{"compound": "Zr3PtS6Se2", "space_group": "P3m1", "method": "HSE06+D3", "calculated smallest valence-to-conduction band gap at the same k-point [eV]": 1.742}
{"compound": "MgAg2ZrSe4", "space_group": "I-4", "system": "+3.6% biaxial strain in the (001) plane", "method": "HSE06", "calculated smallest valence-to-conduction band gap at the same k-point [eV]": 2.997, "harmonic average of the effective mass of holes over crystal directions [m_e]": 1.072, "E_strain [meV/atom]": 7.178, "direction-averaged in-plane stress σip (positive for tension) [GPa]": 1.142}
{"compound": "C₂H₃AgClN", "space_group": "P2₁/m", "method": "HSE06+D3", "calculated smallest valence-to-conduction band gap at the same k-point [eV]": 4.574}
{"compound": "C₆Al₂Cl₁₀N₂S₄", "space_group": "P1̄", "method": "DD-RSH-CAM", "calculated smallest valence-to-conduction band gap at the same k-point [eV]": 2.410}
{"compound": "K₂CuAuI₆", "space_group": "I4/mmm", "method": "EV93", "calculated smallest valence-to-conduction band gap at the same k-point [eV]": 0.641}
{"compound": "Sr₃WO₆", "space_group": "Fm3̄m", "system": "pressurized to 3 GPa", "method": "optB88-vdW", "calculated smallest valence-to-conduction band gap at the same k-point [eV]": 2.947}
{"compound": "K₂SCl₄I₂", "space_group": "I4/mmm", "method": "HSE06", "calculated smallest valence-to-conduction band gap at the same k-point [eV]": 2.115}
{"compound": "In₂PbF₄", "space_group": "I4/mmm", "method": "HSE06", "calculated smallest valence-to-conduction band gap at the same k-point [eV]": 2.815, "median of the energy distribution of optical transitions [eV]": 4.859}
{"compound": "Ge2N2O", "space_group": "Cmc21", "system": "+3.38% shear strain between [100] and [010]", "method": "LDA", "calculated smallest valence-to-conduction band gap at the same k-point [eV]": 2.977}
{"compound": "Ge₂SeTe", "space_group": "Pmn2₁", "method": "r2SCAN+rVV10", "calculated smallest valence-to-conduction band gap at the same k-point [eV]": 0.795}
{"compound": "B₈P₆SbAs", "space_group": "Amm2", "system": "-3.6% [001] uniaxial strain, lateral dimensions fixed", "method": "GW (G₀W₀@r2SCAN)", "calculated smallest valence-to-conduction band gap at the same k-point [eV]": 1.443}
{"compound": "K₃Ag₂AuAs₂", "space_group": "C2/m", "system": "-1.2% biaxial strain parallel to (001)", "method": "HSE06", "calculated smallest valence-to-conduction band gap at the same k-point [eV]": 1.454}